When an O atom (neighbours Ga at 1.80 Å (which has 4 O), Ga at 1.85 Å (4 O), Zn at 2.00 Å (4 O); 3.36 Å from the defect) at an O vacancy (charge +2; the missing O was bonded to 2 Ga and 1 Zn; nearest metals Zn at 2.6 Å, Ga at 2.9 Å, Ga at 3.0 Å, Ga at 3.1 Å and Ga at 3.2 Å) in non-crystalline Ga-Zn oxide of metal composition Ga:Zn = 2:1 (1 eV broadening, energy scale calibrated to ZnO's measured peak) is calculated with r2SCAN with a full core hole (remark: such values missed their lab check; a learned potential made the glass), the O K-edge absorption onset at a cross section of 0.25 Mb is 532.62 eV, the centre of gravity of the oxygen K-edge X-ray absorption spectrum over 528–548 eV is 538.91 eV, the energy position of peak 1 of 2 in the O K-edge X-ray absorption near-edge structure is 535.6 eV and the O K-edge absorption peak energy (2nd of 2 peaks) is 539.3 eV.
We ran r2SCAN with a full core hole on an O atom (neighbours Ga at 1.80 Å (which has 5 O), In at 2.04 Å (6 O), Zn at 2.13 Å (6 O)) in amorphous In-Ga-Zn-O (In:Ga:Zn = 2:3:1) (defect-free, quenched sample 1, 1 eV broadening, energy scale calibrated to ZnO's measured peak) (remark: such values missed their lab check; a learned potential made the glass) and found that its O K-edge absorption onset at a cross section of 0.25 Mb is 531.82 eV, its centre of gravity of the oxygen K-edge X-ray absorption spectrum over 528–548 eV is 538.76 eV, its energy position of peak 1 of 4 in the O K-edge X-ray absorption near-edge structure is 534.6 eV, its O K-edge absorption peak energy (2nd of 4 peaks) is 538.8 eV, its O K-edge absorption peak energy (3rd of 4 peaks) is 540.4 eV and its O K-edge NEXAFS peak position (4th of 4) is 545.3 eV.
When an O atom (neighbours Ga at 1.83 Å (which has 4 O), Zn at 1.98 Å (4 O), Zn at 2.04 Å (5 O), In at 2.63 Å (6 O)) in amorphous InGaZnO4 (cooled at 3 K/ps) (defect-free, quenched sample 8, 1 eV broadening, energy scale calibrated to ZnO's measured peak) is calculated with LAK with a full core hole on r2SCAN geometries (remark: such values missed their lab check; a learned potential made the glass), the O K-edge absorption onset at a cross section of 0.25 Mb is 531.98 eV, the centre of gravity of the oxygen K-edge X-ray absorption spectrum over 528–548 eV is 538.48 eV, the energy position of peak 1 of 3 in the O K-edge X-ray absorption near-edge structure is 534.5 eV, the O K-edge absorption peak energy (2nd of 3 peaks) is 538.0 eV and the O K-edge absorption peak energy (3rd of 3 peaks) is 544.2 eV.
When a hydroxyl's O at interstitial H (charge +1) in amorphous In-Ga oxide (In:Ga = 1:1) is calculated with r2SCAN with a full core hole (remark: such values missed their lab check; a learned potential made the glass; some sites include a lasting rearrangement of the glass), the O K-edge onset for O bonded to 3 In (σ = 0.25 Mb, 1 eV broadening, calibrated to expt. ZnO peak, avg. of 5 sites) is 533.34 eV, the average O K-edge NEXAFS onset energy (9 sites each bonded to 1 In and 1 Ga, 0.25 Mb cross-section criterion, 1 eV broadening, aligned using the experimental ZnO peak) is 533.18 eV, the centre of gravity of the oxygen K-edge absorption spectrum over 528–548 eV, with 1 eV broadening and calibration to the measured peak of ZnO, averaged across 32 sites is 539.52 eV, the spectral centre of mass of the O K-edge absorption (528 to 548 eV, 1 eV smearing, calibrated using the measured peak of ZnO, minimum among 32 sites) is 538.71 eV, the O K-edge absorption centroid (528–548 eV, 1 eV broadening, calibrated to the measured ZnO peak, maximum over 32 sites) is 540.04 eV and the 1σ spread of the O K-edge absorption centroid over 32 sites is 0.31 eV.
When an O atom (of a hydroxyl; neighbours Ga at 1.92 Å (which has 5 O), Ga at 2.04 Å (5 O); H at 0.973 Å; 0.97 Å from the defect) at interstitial H (charge +1; as a hydroxyl; nearest metals Ga at 2.4 Å, Ga at 2.4 Å, Ga at 2.7 Å, Ga at 2.8 Å and Ga at 3.0 Å) in amorphous In-Ga oxide (In:Ga = 1:2) (1 eV broadening, energy scale calibrated to ZnO's measured peak) is calculated with r2SCAN with half a core hole (remark: such values missed their lab check; a learned potential made the glass; includes a lasting rearrangement of the glass), the O K-edge absorption onset at a cross section of 0.25 Mb is 534.33 eV, the centre of gravity of the oxygen K-edge X-ray absorption spectrum over 528–548 eV is 540.50 eV, the energy position of peak 1 of 3 in the O K-edge X-ray absorption near-edge structure is 538.5 eV, the O K-edge absorption peak energy (2nd of 3 peaks) is 540.6 eV and the O K-edge absorption peak energy (3rd of 3 peaks) is 547.0 eV.
When an O atom (neighbours Ga at 1.82 Å (which has 4 O), Ga at 1.94 Å (5 O), Ga at 1.98 Å (6 O); 2.28 Å from the defect) at an O vacancy (charge +2; the missing O was bonded to 3 Ga; nearest metals Ga at 2.1 Å, Ga at 2.1 Å, Ga at 2.2 Å, Ga at 3.1 Å and Ga at 3.1 Å) in amorphous Ga2O3 (1 eV broadening, energy scale calibrated to ZnO's measured peak) is calculated with r2SCAN with a full core hole (remark: such values missed their lab check; a learned potential made the glass), the O K-edge absorption onset at a cross section of 0.25 Mb is 532.88 eV, the centre of gravity of the oxygen K-edge X-ray absorption spectrum over 528–548 eV is 538.94 eV, the energy position of peak 1 of 3 in the O K-edge X-ray absorption near-edge structure is 534.0 eV, the O K-edge absorption peak energy (2nd of 3 peaks) is 539.8 eV and the O K-edge absorption peak energy (3rd of 3 peaks) is 542.9 eV.
When an O atom (neighbours Zn at 1.96 Å (which has 4 O), Zn at 1.99 Å (3 O), Zn at 2.06 Å (4 O), Zn at 2.10 Å (5 O); 2.49 Å from the defect) at an O vacancy (charge 0; the missing O was bonded to 1 Ga and 2 Zn; nearest metals Zn at 1.6 Å, Zn at 1.6 Å, Ga at 1.6 Å, Zn at 3.2 Å and Zn at 3.4 Å) in non-crystalline Ga-Zn oxide of metal composition Ga:Zn = 1:5 (1 eV broadening, energy scale calibrated to ZnO's measured peak) is calculated with r2SCAN with a full core hole (remark: such values missed their lab check; a learned potential made the glass), the O K-edge absorption onset at a cross section of 0.25 Mb is 531.16 eV, the centre of gravity of the oxygen K-edge X-ray absorption spectrum over 528–548 eV is 538.66 eV, the energy position of peak 1 of 3 in the O K-edge X-ray absorption near-edge structure is 534.4 eV, the O K-edge absorption peak energy (2nd of 3 peaks) is 540.5 eV and the O K-edge absorption peak energy (3rd of 3 peaks) is 543.1 eV.
When an O atom (neighbours Ga at 1.83 Å (which has 5 O), Zn at 1.96 Å (4 O), Zn at 1.98 Å (4 O)) in non-crystalline Ga-Zn oxide of metal composition Ga:Zn = 1:1 (defect-free, quenched sample 3, 1 eV broadening, energy scale calibrated to ZnO's measured peak) is calculated with r2SCAN with half a core hole (remark: such values missed their lab check; a learned potential made the glass), the O K-edge absorption onset at a cross section of 0.25 Mb is 531.98 eV, the centre of gravity of the oxygen K-edge X-ray absorption spectrum over 528–548 eV is 538.98 eV, the energy position of peak 1 of 2 in the O K-edge X-ray absorption near-edge structure is 537.3 eV and the O K-edge absorption peak energy (2nd of 2 peaks) is 538.9 eV.